| Formula | Space group | Theory | Voigt–Reuss–Hill shear modulus [GPa] | Isotropic Young's modulus in the Voigt–Reuss–Hill (VRH) scheme [GPa] | Elastic constant C11 [GPa] | Elastic constant C12 [GPa] | Elastic constant C44 [GPa] | Voigt-Reuss-Hill Poisson ratio ν_VRH |
|---|---|---|---|---|---|---|---|---|
| NbV4Rh | F-43m | PET-OMat-S (machine-learned potential) | 60.60 | 163.7 | 249.5 | 149.6 | 68.94 | 0.351 |
| ScCu2Zn | Fm-3m | PET-MAD-S 1.6 (machine-learned potential) | 31.83 | 86.09 | 117.1 | 87.02 | 52.34 | 0.352 |